- 4H-SiC in P63mc, interstitial N, 4H polytype, charge 0, spin 1/2, about Cs symmetry, nucleus: Si with 4 C at 1.87 to 1.89 Å, 3.09 Å from the atom with the most spin: HSE spin density integrated over the atom's Voronoi cell 0.001 electrons, PAW-sphere s spin population of the atom 0.001 electrons
- c-silicon, point defect Pt$_{\mathrm{Si}}$, charge +1, spin 1/2, about C3v symmetry, nucleus: Si with 3 Si at 2.35 to 2.36 Å and 1 Pt at 2.37 Å, with the most spin: r2SCAN on HSE06 geometries spin density integrated over the atom's Voronoi cell 0.216 electrons